## bixbyite In2O3 in Ia-3, N on O's site next to Ti on In's site, charge +3, spin 1/2, on the In site with 6 O at a mean 2.19 Å, about C1 symmetry, nucleus: In with 5 O at 2.11 to 2.18 Å, 2.63 Å from the atom with the most spin
r²SCAN on HSE06 geometries results
quadrupole coupling eQVzz/h of ¹¹⁵In: 273 MHz
net spin on the atom (in its Voronoi cell): 0.010 electrons